First-principles data

Calculations on a neutral vacancy on the P sublattice (site 1 of 3) in ordered AlP0.5As0.5 (C2) (36-atom simulation cell, with respect to the elemental phases) with DFT-PBEsol (remark: doubtful) yield a defect formation energy of 4.04 eV. Calculations on a neutral Al vacancy in RbAlC2O6 (R-3) (40-atom cell, from the pure elements) with DFT-HSE06 (remark: doubtful: it includes the strain energy of another functional's geometry) yield a defect formation energy of 14.23 eV. With DFT-PBEsol, we obtain for a neutral Sc-on-Co antisite in Sc4RuCo (I422) (24-atom cell, from the pure elements) a defect formation energy of 1.87 eV. Calculations on a neutral vacancy on the B sublattice in B2 Co1 Ga1 O6 (R-3) (40-atom simulation cell, with respect to the elemental phases) with N12 (remark: doubtful: it includes the strain energy of another functional's geometry) yield a defect formation energy of 10.10 eV. Calculations on a neutral Ga self-interstitial in Ga2 In2 S3 Se3 (Cm) (30-atom simulation cell, with respect to the elemental phases) with DFT (LDA) (remark: doubtful: it includes the strain energy of another functional's geometry) yield a defect formation energy of -0.67 eV. With DFT-HSE06, we obtain for a neutral Pt self-interstitial in Pt3 S3 Se7 Sn2 (P3m1) (45-atom simulation cell, with respect to the elemental phases) (remark: doubtful: it includes the strain energy of another functional's geometry) a defect formation energy of 0.82 eV. Calculations on a neutral Mg antisite on the Co site in Co1 Mg2 Zn3 (R-3m) (24-atom simulation cell, with respect to the elemental phases) with DFT-PBEsol (remark: doubtful) yield a defect formation energy of 0.81 eV. With DFT (LDA), we obtain for a neutral vacancy on the As sublattice (site 3 of 3) in As3 Ga6 In1 P4 (Cm) (42-atom simulation cell, with respect to the elemental phases) (remark: doubtful: it includes the strain energy of another functional's geometry) a defect formation energy of 3.54 eV. Calculations on a neutral vacancy on the Se sublattice (site 1 of 2) in ordered ScSe0.75S0.25 (Cmmm) (32-atom simulation cell, with respect to the elemental phases) with DFT-PBEsol yield a defect formation energy of 3.62 eV. Calculations on a neutral Te vacancy (site 6 of 6) in CdZn3STe3 (Pm) (32-atom cell, from the pure elements) with DFT (LDA) (remark: doubtful: it includes the strain energy of another functional's geometry) yield a defect formation energy of 3.43 eV. Calculations on a neutral Si vacancy (site 1 of 2) in CsSiTe3 (Cc) (40-atom cell, from the pure elements) with DFT (LDA) (remark: doubtful: it includes the strain energy of another functional's geometry) yield a defect formation energy of 1.40 eV. With r2SCAN+SOC, we obtain for a neutral Ge antisite on the Ir site (site 3 of 3) in Ge1 Ir4 Sb3 Sr2 (P-4m2) (30-atom simulation cell, with respect to the elemental phases) (remark: doubtful: it includes the strain energy of another functional's geometry) a defect formation energy of 1.08 eV. With PET-OMAD-S (machine-learned potential), we obtain for a neutral C antisite on the Si site (site 1 of 3) in C6 Hf2 Si3 W1 (P3m1) (36-atom simulation cell, with respect to the elemental phases) a defect formation energy of 4.43 eV. With DFT-PBEsol, we obtain for a neutral vacancy on the La sublattice (next to 3 Bi and 3 Te) in Bi4 La8 Sb1 Te3 (R-3m) (32-atom simulation cell, with respect to the elemental phases) (remark: doubtful) a defect formation energy of 2.96 eV. Calculations on a neutral La antisite on the Mg site in La1 Mg1 Pd1 (P-62m) (27-atom simulation cell, with respect to the elemental phases) with DFT-HSE06 (remark: doubtful: it includes the strain energy of another functional's geometry) yield a defect formation energy of 0.74 eV. Calculations on a neutral vacancy on the S sublattice (next to 1 Cd and 3 Zn) in Cd2 S3 Te3 Zn4 (P3m1) (48-atom simulation cell, with respect to the elemental phases) with DFT-HSE06 (remark: doubtful: it includes the strain energy of another functional's geometry) yield a defect formation energy of 3.10 eV.